alpha-Sn [Fd-3m], using the r²SCAN-relaxed structure
functional: PBEsol-1/2
calculated E_gap: 0.0 eV
experimental value: band gap = 0.0 eV (α (gray tin), zero-gap)